crystal & symmetry & theory & DFT (r2SCAN+rVV10) work of adhesion to the nickel (111) surface [J/m2] & Ni(111) interface energy σ_int from r2SCAN+rVV10 [J/m2] & wetting ratio with the nickel (111) surface calculated using r2SCAN with the rVV10 van der Waals correction \\
\hline
rutile niobium(IV) oxide & - & r2SCAN+rVV10 & 1.65 & 2.30 & 0.33 \\
C2TaTi & R-3m & r2SCAN+rVV10 & 3.25 & 1.25 & 0.66 \\